Q: What does PBEsol give for Pd replacing Al in beta-TiAl2O5 (doped with 25% palladium)?
A: The calculated occupied-unoccupied gap is 0.209 eV.

Q: What does LDA give for Te replacing Se (site 5 of 5) in Pt3TiS3Se5 [Cm, no. 8] (1 of 10 replaced)?
A: The calculated occupied-unoccupied gap is 0.000 eV.

Task: estimate the r2SCAN result for the neutral Sn self-interstitial in SnCaO3 [P21/c, no. 14] (calculated in a cell of 40 atoms).
Answer: calculated occupied-unoccupied gap 1.103 eV

Task: estimate the HSE06 result for Sr2Ba4O5N [P1, no. 1] (middle dopant–dopant configuration).
Answer: calculated occupied-unoccupied gap 1.681 eV, net spin magnetic moment per cell 2 μB and maximum site-projected spin moment 0.883 μB

Task: estimate the HISS result for Mn replacing Si (site 2 of 3) in ordered Ge0.8125Si0.1875 [Cm, no. 8] (1 of 12 replaced).
Answer: calculated occupied-unoccupied gap 0.000 eV, net spin magnetic moment per cell 3 μB and maximum site-projected spin moment 4.177 μB

Task: estimate the PBEsol result for O replacing N in AuLi7N2 [Cmmm, no. 65] (1 of 12 replaced).
Answer: calculated occupied-unoccupied gap 0.000 eV

Task: estimate the HSE06 result for Sc substituting for Cu (site 2 of 2) in Cu3Nb2O8 [P-1] (8.33% Sc) (remark: not the ground state).
Answer: calculated occupied-unoccupied gap 1.733 eV, net spin magnetic moment per cell 10 μB and maximum site-projected spin moment 0.763 μB

Task: estimate the PBEsol result for V substituting for Sb in chalcostibite CuSbS2 [Pnma] (1 in 8).
Answer: calculated occupied-unoccupied gap 0.000 eV